Simulation summary

Crystal; Case; Theory; Remark; Result
amorphous InGaZnO4; "Ga atom (bonded to 4 O; 3.91 Å from the defect) at interstitial H (charge -1; as H on metal; nearest metals Zn at 1.6 Å, Zn at 1.8 Å, In at 2.7 Å, In at 2.7 Å and Zn at 3.2 Å)"; DFT (r2SCAN); "such values missed their lab check; a learned potential made the glass; usually not the lowest form at this charge; includes a lasting rearrangement of the glass"; "gallium-71 quadrupolar coupling C_Q 14.0 MHz; quadrupolar asymmetry parameter η_Q 0.78"
non-crystalline Ga2O3; "Ga atom (bonded to 4 O and 1 H; to 5 O without the defect; 1.78 Å from the defect) at an O vacancy holding one H (charge -1; as H on metal; the missing O was bonded to 3 Ga; nearest metals Ga at 1.8 Å, Ga at 1.9 Å, Ga at 2.4 Å, Ga at 3.3 Å and Ga at 3.6 Å)"; HSE06 on r²SCAN geometries; "such values missed their lab check; a learned potential made the glass; metals trap two of the electrons, and in HSE06 such forms are almost never as stable as charge +1"; gallium-71 quadrupolar coupling C_Q 11.1 MHz